When MgHfN2 (Pnma) is calculated with r²SCAN (remark: without LO-TO splitting), the ω$_{max}$(Γ) is 751 cm-1. When SrCaZnP$_{2}$ (Cmc2$_{1}$) is calculated with r²SCAN (remark: signs depend on the cell's orientation), the lattice contribution to the linear electro-optic coefficient r$_{23}$ is -2.36 pm/V, the lattice contribution to the linear electro-optic coefficient r$_{42}$ is -1.59 pm/V, the lattice contribution to the linear electro-optic coefficient r$_{51}$ is -0.25 pm/V, the lattice contribution to the linear electro-optic coefficient r$_{33}$ is -0.63 pm/V and the lattice contribution to the linear electro-optic coefficient r$_{13}$ is 0.69 pm/V.